{"compound": "caesium sulphate (Cs₂SO₄)", "space_group": "Fddd", "experimental value": "Cs2SO4 (orthorhombic, Pnma): density 4.24 g/cm³ (293 K)", "method": "r2SCAN", "theoretical density [g/cm3]": 3.89, "formation energy with respect to competing phases [meV atom⁻¹]": 61, "cohesive energy [eV/atom]": 4.22}
{"compound": "As₂Rb₂Sn", "space_group": "Ibam", "system": "temperature: 300", "method": "Boltzmann equation in PET-OMAD, on a structure that the potential relaxed and DFT didn't", "off-diagonal fraction κOD/κL at 300 K (phonon Boltzmann transport, MLFF) [%]": 18, "4-phonon scattering normalised by total scattering for heat-transporting modes at 300 K (phonon Boltzmann equation, MLFF) [%]": 20, "thermal-conductivity-weighted median phonon mean free path at 300 K from the BTE with a machine-learning interatomic potential [nm]": 4.7}
{"compound": "B₂Li₂O₁₀Si₃", "space_group": "P3₁21", "method": "PBE0", "total magnetic moment per atom [μB/atom]": 0.00}
{"compound": "Ge₃Sr", "space_group": "Pm3̄m", "system": "wavelength: 532, thickness: 10", "method": "PBEsol, for the best-conducting or the mean polarisation", "lowest plasmon energy (best-conducting or mean polarization) [eV]": 14.66}
{"compound": "Ca3Zn2As2H4", "space_group": "R-3m", "method": "r2SCAN with independent particles and r2SCAN's gap", "independent-particle electronic dielectric constant": 7.34, "variation of the optical absorption onset with polarisation [eV]": 0.05}
{"compound": "BaCaTi2O6", "space_group": "I4mm", "method": "a learned potential, harmonic, on a structure that the potential relaxed and DFT didn't", "lowest Γ-point optical phonon frequency from a machine-learned potential (negative if imaginary) [cm^-1]": -76, "ML-potential frequency of the top Gamma-point phonon excluding the LO shift [cm^-1]": 841, "lowest vibrational wavenumber among modes that double the unit cell (machine-learned force field, negative when imaginary) [cm^-1]": -18, "frequency of the most unstable phonon mode with a machine-learned interatomic potential (negative, or 0 if all modes are stable) [cm^-1]": -76, "maximum phonon frequency (machine-learning potential) [cm^-1]": 841}
{"compound": "stannous oxide (SnO)", "space_group": "Iba2", "method": "r2SCAN", "effective hole mass mh* along the direction of largest mass [m_0]": 2.19, "separation ΔE between the top valence band and the next lower band at the hole band edge [eV]": 0.59, "minimum energy separation to the next conduction band for states near the CBM [eV]": 0.94, "minimum splitting between the top two valence bands near the VBM [eV]": 0.53, "r2SCAN electron effective mass along the lightest in-plane direction [m_0]": 0.28, "ratio of maximum to minimum in-plane electron effective mass in r2SCAN": 7.8}
{"compound": "Ge₅Ni₄Zn₃", "space_group": "P4̄3m", "system": "wavelength: 633, thickness: 10", "method": "PBEsol", "smallest principal plasma frequency ħω_p [eV]": 6.56, "principal plasma energy ratio ħω_p,mid/ħω_p,max": 1, "R(633 nm) [%]": 57, "quasi-static Q_LSPR (−ε1/ε2) at 633 nm": 0.27, "CIE 1976 lightness (L*)": 80, "CIELAB red–green component": 0.00}
{"compound": "BaBr₄InK", "space_group": "Cc", "method": "r2SCAN+rVV10", "max. Brillouin FOM (n⁷p²/ρv) [10⁻⁹ m² s/kg]": 653.9, "pressure dependence of the mean index of refraction d⟨n⟩/dP [10⁻³ per GPa]": 41.19, "max. stress optical coefficient (SOC) [per TPa]": 31.8, "largest longitudinal-mode acousto-optic figure of merit [10⁻¹⁵ s³/kg]": 63.19}
{"compound": "strontium carbonate (SrCO₃)", "space_group": "R3m", "experimental value": "SrCO3 (strontianite, Pnma): density 3.7 g/cm³", "method": "r2SCAN+rVV10", "theoretical density [g/cm3]": 3.93, "formation energy with respect to competing phases [meV atom⁻¹]": 34, "cohesive energy [eV/atom]": 6.12}
{"compound": "Ba2Rh2I", "space_group": "P63/mmc", "method": "r2SCAN", "solar absorptivity of a planar surface [%]": 61, "quasi-static Q_LSPR (−ε1/ε2) at 633 nm": 0.00, "R(633 nm) [%]": 42, "luminous transmittance in daylight (10 nm film) [%]": 45, "reflectivity difference ΔR between polarisations at λ = 633 nm [points]": 23, "average interband ε2 from 800 to 2500 nm": 8.5}
{"compound": "ordered Sr₀.₅Ca₀.₅GaSi", "space_group": "P6̄m2", "method": "r2SCAN", "width of the hyperbolic energy window [eV]": 0.00, "chroma C*": 5, "CIE 1976 lightness (L*)": 69, "CIELAB red–green component": -1, "CIE 1976 colour parameter b*": -5, "smallest principal plasma frequency ħω_p [eV]": 3.52}
{"compound": "Cl₆CoCs₂Rb", "space_group": "Fm3̄m", "method": "r2SCAN with spin-orbit coupling", "VBM spin splitting (r2SCAN) [meV]": 0.000, "r2SCAN-calculated Rashba SOC parameter α of the VB edge [eV Å]": 0.00, "spin splitting at the bottom of the conduction band with the r2SCAN meta-GGA [meV]": 0.000, "r²SCAN conduction-band-edge Rashba constant [eV Å]": 0.00, "valley splitting energy at the top of the valence band with the r2SCAN meta-GGA [meV]": 0.000}
{"compound": "F₆Hg₃Sn", "space_group": "R3̄", "method": "r2SCAN with independent particles and HSE06's gap, at long wavelengths", "long-wavelength birefringence in the independent-particle approximation": 0.692, "index of refraction n(λ → ∞) at the independent-particle level": 2.04}
{"compound": "CoSe2Cl2", "space_group": "P2/m", "method": "r2SCAN+rVV10, for the best-conducting or the mean polarisation", "lowest plasmon energy (best-conducting or mean polarization) [eV]": 22.11}
{"compound": "Sn3SeS2", "space_group": "Pnma", "method": "r2SCAN", "r2SCAN electronic dielectric constant": 11.85}
{"compound": "CaLi₂N₂", "space_group": "I4/mmm", "method": "r2SCAN", "total magnetic moment per atom [μB/atom]": 0.00}
{"compound": "Cs2BaCl4", "space_group": "I-42d", "method": "r2SCAN+rVV10", "computed band gap [eV]": 5.75}
{"compound": "GaNTh", "space_group": "P4/nmm", "method": "r2SCAN+rVV10", "principal plasma energy ratio ħω_p,mid/ħω_p,max": 1}
{"compound": "CaCuSi", "space_group": "P6̄m2", "method": "r2SCAN+rVV10", "formation enthalpy [eV/atom]": -0.42}
{"compound": "BaTe₂Y", "space_group": "P6₃/mmc", "method": "anisotropic Eliashberg theory in PBEsol", "Tc (aniso. Eliashberg) [K]": 0.0}
{"compound": "ordered Ge₀.₅Si₀.₅O₂", "space_group": "I4₁md", "method": "r2SCAN", "total magnetic moment per atom [μB/atom]": 0.00}
{"compound": "GaInTe₅", "space_group": "I4̄", "method": "r2SCAN+rVV10", "static dielectric constant ε0": 22.3}
{"compound": "Al₄Li", "space_group": "P3̄m1", "method": "r2SCAN", "theoretical density [g/cm3]": 2.35, "formation energy with respect to competing phases [meV atom⁻¹]": 79, "total DOS at the Fermi energy [per eV per atom]": 0.40}